| formula | symmetry | system | method | remark | result | expt. |
|---|---|---|---|---|---|---|
| titanium niobium carbide Ti5NbC3 | P31m | - | PET-OMAD-S (machine-learned potential) | - | formation energy from the elements -0.69 eV per atom | - |
| Co-Cu-Ni compound Co3CuNi4 | Cm | -3% biaxial strain in the (001) plane | r²SCAN | - | total magnetic moment per atom 1.04 μB per atom | - |
| calcium iridium arsenide Ca2Ir3As4 | P4mm | +1.5% uniaxial strain along [001] | r²SCAN | - | mean transverse normal strain -0.406 % | - |
| AlGaS2Te | Pmm2 | +4.5% shear strain between [100] and [001] | HSE | doubtful | me* 0.49 m_0 | - |
| magnesium molybdenum nitride Mg3MoN4 | Pmn2_1 | +1.5% biaxial strain in the (010) plane | HSE | - | unit-cell parameter a 6.811 Å; unit-cell parameter b 5.730 Å; length of lattice vector c 5.303 Å; D_calc 3.609 g cm⁻³; nearest-neighbor distance averaged over all atoms 1.936 Å; minimum first-shell distance around Mo 1.838 Å | - |
| hafnium sulfide HfS2 | Pa-3 | - | HSEsol | - | calculated electronic band gap 1.12 eV | HfS2 (hexagonal): band gap = 2.0 eV (indirect) |
| K2PdCd2Cl8 | C2/m | - | PET-OMat-S (machine-learned potential) | - | lowest Γ-point phonon frequency excluding acoustic modes (imaginary reported as negative) -55.30 cm-1 | - |
| Ga2AlPAs2 | Imm2 | -2% biaxial strain in the (010) plane | GFN1-xTB (tight binding) | - | E(ε) − E(0) 7.174 meV per atom; average of the two in-plane principal stresses (tension taken as positive) -2.563 GPa | - |
| cobalt tin bromide CoSnBr6 | R-3 | - | vdW-DF-cx | - | maximum local spin moment 2.325 μB | - |
| Sr9Cd4Bi9 | Pbam | +2% biaxial strain in the (010) plane | HISS | - | atomic volume 35.9 Å3/atom | - |
| CuAs2PtO6 | R3 | - | MACE-MPA-0 (machine-learned potential) | without LO-TO splitting | highest optical phonon frequency at Γ 659 cm-1 | - |
| aluminum telluride Al3Te2 | R-3m | - | MACE-MPA-0 (machine-learned potential) | - | elastic tensor component C44 24.33 GPa; VRH Poisson's ratio 0.275; speed of sound (longitudinal, polycrystalline) 3.923 km/s; transverse sound velocity vt of the polycrystalline aggregate 2.187 km/s; Debye characteristic temperature from elastic data 250.5 K | - |
| Zn6SSeTe4 | Cm | - | HSE | - | atomic volume 27.5 Å3/atom | - |
| Co-Al compound Co5Al7 | Amm2 | - | HSE | - | calculated electronic band gap 0.00 eV | - |
| GdAgS2 | I41md | - | HSEsol | - | total magnetic moment per atom 1.75 μB per atom | - |
| VS2 | R3m | at 0.5 GPa | r2SCAN+D3(BJ) | - | total magnetic moment per atom 0.32 μB per atom | - |